r²SCAN predicts that the (101) surface of ScHf3N4 [C2/m] has a work function of 1.92 eV.
r²SCAN predicts that the (11-20) face of D019 Fe3Ga [P6_3/mmc] has a work function of 4.17 eV.